Computed values

At the r2SCAN+U, by a search for non-collinear orders level, Cu2Th2O7 (Fd-3m) shows a total magnetic moment allowing for noncollinear order of 0.00 μB per formula unit. According to r²SCAN, Al2B (P21/c) has a mass density of 2.70 g cm⁻³, an energy relative to competing phases of 17 meV per atom, an atomization energy per atom of 4.47 eV atom⁻¹ and a total density of states (TDOS) at EF of 0.08 per eV per atom. According to r²SCAN, Ba2SmMgN3 (Cm) has a V/N of 21 Å3/atom. At the r²SCAN level, InRuO3 (P63) shows a formation enthalpy of -1.3 eV atom⁻¹. At the r²SCAN level, TaNbOs8 (Pm) shows a bulk modulus B0 of 361 GPa. According to r2SCAN+U+rVV10, Bi2Ni2O5 (P21212) has a maximum local magnetic moment of 1.62 μB, a saturation magnetisation μ_0M_s of 0.00 T and an energy of the lowest non-ferromagnetic order relative to the ferromagnetic state of -37 meV per magnetic atom. According to r2SCAN+rVV10, FeSnSe3 (C222) has a formation enthalpy of -0.4 eV atom⁻¹. According to r²SCAN, LiScMg2Cr4Si4 (P4mm) has a net magnetization of 0.0 μ_B/atom.